Simulation summary

At the r2SCAN+U level, orthorhombic Fe1 O3 Si1 in Pbca (remark: in its own antiferromagnetic order) shows a net magnetic moment μ of 0.00 μB/atom. Experiment gives MgAl2O4 (Fd-3m) a bulk modulus of 196.2 GPa. At the PBE+D3 level, MgAl2O4 spinel in Fd-3m shows a bulk modulus B0 of 189 GPa.